Simulation summary

PBEsol gives HfScC₂ [P6₃/mmc] a phonon-limited resistivity at 300 K of 22.0 μΩ cm.
PBEsol gives PtRhLu [Imma] a density of states within about 0.2 eV of the Fermi level of 0.884 states/eV per atom, a shear modulus (Hill average) of 78.57 GPa, a Young's modulus (Hill average) of 207.0 GPa, a Drude plasma energy (mean over directions) of 4.315 eV, a resistivity times mean free path, ρλ (mean over directions) of 11.01 10⁻¹⁶ Ω m² and a Poisson's ratio (Hill average) of 0.317.
HSE06 predicts that W₃Te [Pm-3n] (lattice parameters set to Nb₃Te values) has a calculated band gap of 0.00 eV.
MACE-MPA-0 (machine-learned potential) gives BaAuGe3 [I4mm] a volume of 23.7 Å³/atom.